Calculated properties

According to PBEsol on HSE06 geometries, a substitutional Se impurity at the O site in monoclinic HfO2 (P21/c) (charge +3, spin 1/2, on the O site with 3 Hf at a mean 2.08 Å, about C1 symmetry, nucleus: Hf with 6 O at 2.00 to 2.30 Å and 1 Se at 2.55 Å, 2.55 Å from the atom with the most spin) (remark: this charge is never the stable one) has a Voronoi atomic spin population ρ of 0.005 electrons. According to r2SCAN on HSE06 geometries, a missing Si atom paired with a substitutional S impurity at the C site in 4H-CSi (4H polytype, charge +1, spin 3/2, on the hexagonal site of Si and the quasi-cubic site of C, about Cs symmetry, nucleus: C with 4 Si at 1.88 to 1.90 Å, 2.91 Å from the atom with the most spin, mean of 2 alike) (remark: a state with opposed spins is lower; the ground state is unsure) has a Voronoi atomic spin population ρ of 0.041 electrons.